When an In atom (neighbours O at 2.05, 2.15, 2.20 and 2.20 Å; H at 1.80 Å; nearest metal In at 3.28 Å; 1.8 Å from the defect) at interstitial H (charge -1; as H on metal; nearest metals In at 1.8 Å, Ga at 2.4 Å, In at 2.6 Å, In at 3.2 Å and Zn at 3.4 Å) in amorphous In-Ga-Zn-O (In:Ga:Zn = 2:1:1) is calculated with HSE06 on r²SCAN geometries (remark: such values missed their lab check, which had only other elements; a learned potential made the glass; usually not the lowest form at this charge; includes a lasting rearrangement of the glass), the C_Q(¹¹⁵In) is -244 MHz and the electric field gradient asymmetry parameter is 0.27.
We ran r²SCAN+rVV10 on Pbca HfO₂ doped with Ta on 12.5% of cation sites, charge-compensated by vacancies on 3.12% of cation sites (σ = 0, single SQS configuration, Hf₂₇Ta₄O₆₄) (remark: not checked against measurements) and found that its relative energy (polar Pca2_1 phase = 0) is -21.0 meV per formula unit.
We ran scalar-relativistic ωB97M-V on a free pair of neutral krypton atoms (lowest-energy electronic solution found, classical scattering integral over the repulsive part of the pair potential, energy as ECM) (remark: the same calculation in r2SCAN missed its lab check on noble gases' repulsion below 80 eV) and found that its transport cross section at 100 eV is 5.18 Å², its transport cross section at 300 eV is 2.96 Å², its transport cross section at 1000 eV is 1.51 Å² and its transport cross section at 3000 eV is 0.789 Å².
When wurtzite GaN with Gd on 33.3% of the cation sites ((0001) film at -1% biaxial strain, one quasi-random Ga32Gd16N48 cell) is calculated with r²SCAN+rVV10 (remark: not checked against measurements), the unit-cell parameter a is 3.370 angstrom and the c-axis length is 5.410 angstrom.
We ran ωB97M-V//ωB97X-D3(BJ) on the gas-phase dissociation MoO(OMe)⁻ → Mo(OMe)⁻ + O (remark: not checked against measurements) and found that its D(0 K) is 6.91 eV.
We ran binary-encounter-Bethe (BEB) theory on Hartree-Fock orbitals with an ωB97M-V threshold on gaseous ZrI (name: zirconium monoiodide) (remark: not checked against measurements; Hartree-Fock's electronic state may differ from DFT's; a ground state's spin is unsure) and found that its ionization rate constant Kiz for Maxwellian electrons at Te = 2 eV is 1.9e-15 m³/s, its ionization rate constant Kiz for Maxwellian electrons at Te = 3 eV is 9.3e-15 m³/s, its ionization rate constant Kiz for Maxwellian electrons at Te = 5 eV is 3.8e-14 m³/s and its ionization rate constant Kiz for Maxwellian electrons at Te = 10 eV is 1.3e-13 m³/s.
When the gas-phase reaction Ru(C5Me5)2 → Ru(C5Me5) + C5Me5 is calculated with PBE0-D3(BJ), the closest Ru···C distance to the leaving ligand in the undissociated reactant is 2.168 angstrom, the largest Ru-C separation between the centre and the leaving ligand in the reactant is 2.171 angstrom, the Wiberg-Mayer bond order to the leaving group (total) is 1.62, the Q_Bader(L), L = leaving ligand, reactant geometry is -0.29 e and the unrelaxed electronic dissociation energy is 636 kJ mol⁻¹.
We ran transition-state theory on r²SCAN+rVV10 (no better than guessing on published processes) on the initial uptake of MoCl5 after the inhibitor 3-hexyne (100 Pa; a full layer wherever it stays) on a-MoO₃ (4.1 OH/nm², model of Mo native oxide) vs. a-SiO₂ (4.1 OH/nm²) (under 10 Pa of precursor) (remark: this method missed its lab check on sticking probabilities; first steps on ideal surfaces, not a film's selectivity; one patch of a glass that a learned potential made; the limits are for a further step that takes 1 s or no time; the slab has a lower form; this approach missed its lab check on selectivity; uptake on SiO2 may be too low; uptake on oxidised Mo is rough) and found that its lower bound of log10 of the oxidized-Mo-to-SiO₂ uptake-rate ratio at 250 °C is -2.4, its lower bound of log10 of the oxidized-Mo-to-SiO₂ uptake-rate ratio at 400 °C is -2.6, its lower bound of log10 of the oxidized-Mo-to-SiO₂ uptake-rate ratio at 550 °C is -1.0, its upper estimate of the log10 relative uptake rate, surface-oxidized Mo versus SiO₂, at 250 °C is 1.0, its upper estimate of the log10 relative uptake rate, surface-oxidized Mo versus SiO₂, at 400 °C is 1.7 and its upper estimate of the log10 relative uptake rate, surface-oxidized Mo versus SiO₂, at 550 °C is 1.5.
When a missing S atom paired with N on the S site (V_S–N_S) in 2H-tungsten(IV) sulfide (2H polytype, at the measured lattice, charge -1, atom: N with 3 W at 1.99 to 2.05 Å, part of the defect) is calculated with r²SCAN ΔSCF (remark: such values missed their lab check), the N 1s binding energy minus that of nitrogen substituting for sulfur in charge state -1 is 0.13 eV, the initial-state component of the N 1s XPS chemical shift, referenced to nitrogen substituting for sulfur in the -1 charge state is 0.17 eV and the core-hole screening contribution to the N 1s binding-energy shift with respect to substitutional N_S with charge -1 is -0.04 eV.
When CH₃C(CH₂)O adsorbed on the Ru(101̄5) surface is calculated with r²SCAN+rVV10//rev-vdW-DF2 (remark: the same calculation in rev-vdW-DF2 missed its lab check), the reaction energy to form it from the gases CH₄, H₂O and H₂ is 1.40 eV.
When cyclo[C(CCH)CCCHCH]* on Ir(211) is calculated with r²SCAN+rVV10//rev-vdW-DF2 (remark: the same calculation in rev-vdW-DF2 missed its lab check), the formation energy with CH₄(g) and H₂(g) as reference states is 8.38 eV.
We ran PBEsol on N on C's site in C in Fd-3m (neutral, 1 unpaired electron) (remark: from a small supercell, whose images affect the defect strongly) and found that its on-site spring constant k_min of nitrogen in the most compliant direction is 26.8 eV/Å², its intermediate principal on-site spring constant k_mid of nitrogen is 45.6 eV/Å² and its N self-force constant along the stiffest principal axis is 45.6 eV/Å².
When gaseous SnH2Me2 is calculated with PBE0-D3(BJ), the molecular dipole is 0.77 D, the E(HOMO) is -8.04 eV, the calculated E_LUMO − E_HOMO is 7.80 eV, the zero-point energy (ZPE) is 224.2 kJ mol⁻¹, the standard molar entropy S°_m(298 K) is 330 J/(mol K) and the harmonic wavenumber of the strongest infrared band is 1910 cm^-1.
When an O atom (bonded to 3 Ga; 3.01 Å from the defect) at an O vacancy (charge +2; the missing O was bonded to 1 In and 2 Ga; nearest metals In at 2.1 Å, Ga at 2.3 Å, Ga at 2.5 Å, Ga at 2.6 Å and Ga at 3.5 Å) in amorphous In-Ga-Zn-O (In:Ga:Zn = 2:3:1) is calculated with r2SCAN (remark: not checked against measurements; a learned potential made the glass; without the cell's charged background, about 0.2 eV higher per unit of positive charge; with the core hole its sign may differ), the initial-state contribution to the O 1s binding energy shift from the average over O atoms in the defect-free film is -0.09 eV and the initial-state contribution to the O 1s binding energy shift, referenced to the same atom with no defect present is -0.38 eV.
We ran HSE06 on oxygen vacancy with 2 incorporated hydrogen atoms near the interface of amorphous Al₂O₃ on amorphous SiO₂ (2.1 angstroms inside the Al₂O₃ (amorphous) from interface 1) (remark: one site in one model; not checked against measurements) and found that its total detachment energy of 2 H to free atoms at unchanged charge state +1 is 4.04 eV, its total detachment energy of 2 H to free atoms at unchanged charge state 0 is 5.67 eV and its passivation energy gain relative to 2 free H atoms (positive = bound), for the Fermi level at EC in a-Al₂O₃ is 5.67 eV.
We ran HSE06 ΔSCF on r²SCAN geometries on a Zn atom (neighbours O at 1.89 and 1.99 Å; H at 1.57 Å; nearest metal Zn at 2.94 Å; 1.57 Å from the defect) at an O vacancy holding one H (charge +1; as H on metal; the missing O was bonded to 1 Ga and 2 Zn; nearest metals Zn at 1.8 Å, Zn at 2.6 Å, Ga at 3.5 Å, Zn at 3.6 Å and Zn at 3.6 Å) in amorphous InGaZnO4 (remark: not checked against measurements; a learned potential made the glass; includes a lasting rearrangement of the glass; without the cell's charged background, about 0.2 eV higher per unit of positive charge) and found that its core-electron binding energy shift ΔCEBE of Zn 2p from the Zn mean in the defect-free film is 1.13 eV.
When a missing N atom paired with Ca on the Ga site (V_N–Ca_Ga) in alpha-gallium mononitride (μ_tot(q = +1) = 1 μB, μ_tot(q = 0) = 0 μB) is calculated with r²SCAN + one-dimensional multiphonon theory with HSE06 coupling (remark: from an extrapolated curve; such values missed their lab check badly, and real capture can be far faster), the direct NMP hole capture cross section, 300 K, charge state 0 is 2.1e-15 cm².
When a free-standing 1.75 nm thick (0001) film of MoP in P-6m2 (11 atomic layers, both faces Mo-terminated, with 5.5 N atoms/nm² adsorbed in an ordered layer on the top face, 300 K, current along [11-20]) is calculated with RPBE on rescaled r²SCAN geometries (remark: not checked against measurements), the width-normalised ballistic conductance for a chemical potential shift of -0.2 eV is 10.5 G₀/nm, the width-normalised ballistic conductance for a chemical potential shift of -0.1 eV is 10.3 G₀/nm, the width-normalised ballistic conductance for a chemical potential shift of +0.1 eV is 9.91 G₀/nm and the width-normalised ballistic conductance for a chemical potential shift of +0.2 eV is 9.47 G₀/nm.
We ran r²SCAN on HSE06 geometries on substitutional Ni (Ni_Si) in diamond cubic elemental silicon (charge +1, spin 1/2, about C3v symmetry, nucleus: Ni with 4 Si at 2.28 to 2.29 Å, part of the defect and with the most spin) (remark: transition-metal guests' couplings missed their lab check; sensitive to the k-mesh; rough, as it's sensitive to the k-mesh; the orbital term is left out, and may be large) and found that its ⁶¹Ni anisotropic hyperfine coupling (A∥ − A_iso)/2 is -25.8 MHz.
When t-HfO₂ (space group P42/nmc) with 12.5% V on the cation sublattice and 3.12% compensating cation vacancies per cation site (σ = 0, single SQS configuration, Hf₂₇V₄O₆₄) is calculated with PBEsol (remark: the same calculation in r2SCAN+rVV10 missed its lab check; the tetragonal cell is distorted, and is tetragonal only on average), the relative energy (polar Pca2_1 phase = 0) is -13.6 meV per formula unit.
When interstitial Sn in monoclinic HfO2 in P21/c (in the lowest form on its migration path) is calculated with PBEsol (remark: not checked against measurements), the lowest eigenvalue of the elastic dipole tensor in charge state 0 (positive for lattice expansion) is 11.8 eV, the intermediate eigenvalue of the elastic dipole tensor in charge state 0 (positive for lattice expansion) is 25.8 eV and the maximum eigenvalue of the elastic dipole tensor Pij for q = 0 (positive = expansive) is 30.6 eV.
When the reaction Al(hfac)(CH3)2* → Al(hfac)(CH3)* + CH3* on Al-terminated θ-CuAl2(001) (hfac: hexafluoroacetylacetonate) is calculated with rev-vdW-DF2 (remark: the barrier may be too low, as DFT didn't follow the whole path), the transition-state Al–C bond length for the bond being broken is 2.74 angstrom, the imaginary frequency of the transition state (magnitude, rigid slab) is 103 cm^-1, the Bader charge on the adsorbate in the transition state (net) is -2.32 e and the zero-point energy contribution to the forward activation barrier is -0.01 eV.
When H in an interstitial position paired with a missing Al atom (Hᵢ–V_Al) in wurtzite aluminium nitride in P6₃mc, hexagonal (ground-state structure at each charge state q) is calculated with HSE06 (remark: the spin is unsure; not checked against measurements), the charge-state transition level (-1/0) referenced to the VBM is 1.87 eV, the pressure coefficient of the (0/-1) transition level relative to the valence band maximum is -4 meV/GPa and the pressure coefficient of the energy separation from the (0/-1) level up to the CBM is 47 meV/GPa.
We ran HSE06 + Boltzmann transport with a constant mean free path on Na₅Sn₂ in R3̄m, rhombohedral (crystal structure from r2SCAN) (remark: not checked against measurements) and found that its orbital MR (B ⊥ I, Bλ = 100 T nm, three-axis average) is 0.48 %, its orbital MR (B ⊥ I, Bλ = 1000 T nm, three-axis average) is 23 %, its orbital Δρ/ρ (B ∥ I, three-axis average, Bℓ = 100 T nm) is 0.28 % and its orbital Δρ/ρ (B ∥ I, three-axis average, Bℓ = 1000 T nm) is 15 %.